## Sr3NF3 [Pm-3m], (210) surface, ending in half a plane of SrF2 over Sr2NF
r2SCAN meta-GGA results
outward relaxation of surface Sr atoms relative to the slab center: -0.08 angstrom

## rhombohedral InAgS2 [R-3m], Ag antisite on the In site (Ag(In))
r²SCAN with HSE06 band edges results
remark: further charges may be stable
unpaired-electron count n_unp at a net charge of 0: 0.00
unpaired-electron count n_unp at a net charge of -1: 1
unpaired-electron count n_unp at a net charge of -2: 0.00

## (111) cubic Rh3Ti surface [Pm-3m], outermost layer Rh3Ti, subsurface Rh3Ti
r2SCAN meta-GGA results
outward relaxation of surface Ti atoms relative to the slab center: -0.18 angstrom
outward relaxation of surface Rh atoms relative to the slab center: -0.04 angstrom

## wurtz-kesterite ZnAg2SiS4, P substitutional on Si (P(Si))
HSE06 hybrid DFT results
remark: further charges may be stable
charge-state transition level (1-/1+) referenced to the VBM: 2.29 eV
charge-state transition level (1-/1+) under the CBM: 0.66 eV

## monoclinic BiLuO3 [C2/c], Bi antisite on the Lu site (Bi(Lu)), on the 4c site with fractional coordinates (0.25, 0.25, 0)
HSE06 hybrid DFT results
remark: further charges may be stable
charge-state transition level (0/2+) referenced to the VBM: 1.71 eV
charge-state transition level (0/2+) under the CBM: 2.39 eV

## TiGeSe3 [P-1]
r²SCAN+rVV10 results
overall nucleus-to-nucleus thickness of the 2D sheet: 3.47 angstrom
lattice strain on going from bulk to free-standing monolayer: -0.2 %
basal spacing of the crystal: 6.53 angstrom
shortest interlayer contact distance d_min: 3.76 angstrom

## SrZn2(AsO4)2 [P21/c], O vacancy, site 4e at 0.06 0.63 0.62, in the growth that favours it most
r²SCAN with HSE06 band edges results
remark: further charges may be stable
E_form (EF at midgap): 0.96 eV

## hexagonal Bi5TiLa3 [P6_3/mcm], manganese dissolved at low concentration
r²SCAN+rVV10 results
remark: it replaces Ti
dissolution energy at saturation: 0.28 eV
solute relaxation volume: 3.4 Å³ per solute atom
impurity magnetic moment: 4.2 Bohr magnetons

## scheelite-type YVO4 [I41/a], interstitial V
HSE06 hybrid DFT results
remark: further charges may be stable
charge-state transition level (0/2+) referenced to the VBM: 2.44 eV
charge-state transition level (0/2+) under the CBM: 1.96 eV
acceptor ionization energy (1-/0): 3.80 eV
charge-state transition level (1-/0) under the CBM: 0.60 eV

## monoclinic HfO2 [P21/c], S on O's site next to Y on Hf's site
r2SCAN meta-GGA results
remark: a level of S_O–Y_Hf may be missing
metastable charge-state transition level (3+/4+) referenced to the VBM: -0.12 eV
metastable charge-state transition level (2+/3+) referenced to the VBM: 1.23 eV
metastable charge-state transition level (1+/2+) referenced to the VBM: 0.59 eV
metastable charge-state transition level (0/1+) referenced to the VBM: 1.73 eV
metastable acceptor ionization energy (1-/0): 1.22 eV

## KNaTeO3·3H2O [P31c], (11-20) surface, ending in H (out of OH) over O2H (out of O3H), H and O, from the bulk band edges
HSE06 hybrid DFT results
electron affinity χ: 0.55 eV

## (101) tetragonal Co2GdSi2 surface [I4/mmm], outermost layer half a layer of Gd, subsurface Co
r2SCAN meta-GGA results
E_vac − EF: 3.29 eV